Computed values

r²SCAN+rVV10 gives monoclinic InSbTe2 (P21/m, #11) a single-layer thickness (outermost atoms, center to center) of 9.33 angstrom, a layer strain upon isolation from the bulk of 0.0 %, an interlayer d-spacing of the bulk of 12.61 angstrom and a shortest interlayer contact of 3.94 angstrom.